DFT results

| Formula | Space group | Functional | Magnetic moment [μB/atom] |
|---|---|---|---|
| SrAl2C2 | No. 164 | HSEsol | 0.00 |
| kesterite AgCuZnSnSe4 | - | r²SCAN+rVV10 | 0.00 |
| Zr2GeO6 | No. 88 | r2SCAN | 0.00 |
| K4Sc14Se21 | C2/m | LDA | 0.00 |
| CsHf12Ge12Sb8Te4 | Fmmm | r²SCAN+rVV10 | 0.00 |
| Y4Ta12O35S | No. 8 | r²SCANh | 0.00 |
| BaGe2O5 | No. 12 | r2SCAN | 0.00 |
| rutile SnO2 | P42/mnm | r2SCAN | 0.00 |
| Sc3Ga4TiO12 | No. 2 | r2SCAN | 0.00 |
| TlAgZn14S16 | Imm2 | r²SCANh | 0.00 |
| In2Se5 | No. 5 | r²SCAN+rVV10 | 0.00 |
| BaMg3Mo6O16 | No. 166 | r2SCAN | 0.00 |
| Hf5Pt2In4 | No. 62 | r2SCAN | 0.00 |
| LaCu4P3 | No. 129 | r2SCAN | 0.00 |
| CsF | No. 194 | r2SCAN | 0.00 |
| Lu6Ni3Zn2 | No. 139 | r2SCAN | 0.04 |
| SrCa2O3 | No. 71 | r2SCAN | 0.00 |
| CsTaP2 | No. 15 | r2SCAN | 0.00 |
| Mg3Te2Se | No. 36 | r²SCAN+rVV10 | 0.00 |
| Rb2Na4MgSc4HfO12 | Pmma | HSE06 | 0.00 |
| Ni2TiGe | No. 194 | r2SCAN | 0.00 |
| Re3InAs5Te | Fmm2 | r²SCAN+rVV10 | 0.00 |
| ZrTaRu2 | No. 123 | HSEsol | 0.06 |
| B1 LaP | - | HSE06 | 0.00 |